Simulation summary

near-interface V_O, amorphous Al2O3 on 1L WSe2, 2.1 Å into the amorphous Al2O3 from interface 1, at a site bonded to 3 Al | r²SCAN+rVV10 (remark: one site in one model; one charge is only metastable; not converged with the cell's size; a lower structure may be missing; the same calculation in HSE06 missed its lab check) | Fermi level at the +2/+1 charge-state crossover, relative to the monolayer WSe2 VBM: 1.72 eV
near-interface V_O, amorphous HfO2 on 1L WSe2, 2.0 Å into the amorphous HfO2 from interface 1, at a site bonded to 3 Hf | r²SCAN+rVV10 (remark: one site in one model; one charge is only metastable; the defect moves or rebonds away from this site; includes a wider rearrangement of the stack; a lower structure may be missing; the same calculation in HSE06 missed its lab check) | Fermi level at the +2/+1 charge-state crossover, relative to the monolayer WSe2 VBM: 1.64 eV | Fermi level at the +2/0 charge-state crossover, relative to the monolayer WSe2 VBM: 1.52 eV